With PBEsol, we obtain for Zn2Cd2MgTe5 [No. 44] a maximum distance from Mg to its first-shell neighbors of 2.778 Å.
With PBEsol, we obtain for Al2GaIn3N6 [No. 156] (uniaxial strain ε = +0.75% along [1-100]) a conduction-band effective mass of 0.11 m₀.
Calculations on Zr2AsN2 [No. 139] (under 2 GPa pressure) with r2SCAN+rVV10 yield an electronic DOS in a window of about ±0.2 eV centered on the Fermi energy of 0.264 states/eV per atom.
Calculations on HfMoN2 [P-6m2] with PET-OMAD-S (machine-learned potential) (remark: without LO-TO splitting) yield a highest phonon wavenumber at q = 0 (without LO–TO splitting) of 567 cm^-1.